Computed values

KHCl2 (I4/mcm, tetragonal) by r2SCAN → mass per unit volume 1.96 g/cm3, signed distance to the hull of all other phases (positive above) -22 meV atom⁻¹